First-principles data

cubic La₆PbBi (Fm3̄m, #225) by DFT (r2SCAN) -> volume 33 Å³/atom
wurtzite InP (P6₃mc, #186) by hybrid DFT (HSE06) -> energy of formation -0.3 eV/atom; vs expt.: InP (F-43m): formation enthalpy -88.7 kJ/mol (298 K)
tetragonal Ba₂Pb (P4₂/mnm, #136) by hybrid DFT (HSE06) -> calculated band gap 0.0 eV
orthorhombic RaAu (Cmcm, #63) by DFT-PBEsol -> volume 34 Å³/atom
Ca3SiO (Pnma) by r2SCAN+rVV10 -> density 2.65 g/cm³, cohesive energy 4.54 eV/atom
monoclinic Sr₃Mn₄Hg₂P₆ (C2/m, #12) by r2SCAN+rVV10 -> mean electron mass 0.38 m_e
hexagonal Na₂LiP (P6₃/mmc, #194) by QSGW with the vertex -> band gap by QSGW with the vertex 2.15 eV, least direct gap by QSGW with the vertex 2.15 eV
tetragonal BaAu₂Ga₂ (I4/mmm, #139) by DFT (r2SCAN) -> width of the hyperbolic range of photon energy 0.00 eV, chroma C* 0.00, lightness L* 84, redness a* 0.00, yellowness b* 0.00, least plasma energy over polarisations 3.91 eV
rhombohedral LiSbTe₂ (R3̄m, #166), temperature: 300 by PET-OMAD, anharmonic (SCPH), static frequency at 300 K (on a structure that the potential relaxed and DFT didn't) -> static frequency of the lowest optical mode at Γ at 300 K by SCPH in a learned potential 57 cm⁻¹
Ca3N (P-3m1) by DFT (r2SCAN) -> resistivity at 300 K of a square wire 8 nm wide in r2SCAN 16.1 μΩ cm, product of density and phonon-limited resistivity at 300 K 17.1 μΩ cm g/cm³
orthorhombic VH (Cccm, #66) by DFT (r2SCAN) -> energy of formation -0.3 eV/atom
tetragonal NaN₃ (I4/mcm, #140) by DFT (r2SCAN) -> electronic permittivity 2.71, lowest optical vibration 126 cm⁻¹, highest vibration at Γ, with the longitudinal shift 2196 cm⁻¹, frequency of Na in step with its own copies 154 cm⁻¹; vs expt.: NaN3 (R-3m): electronic permittivity 2.2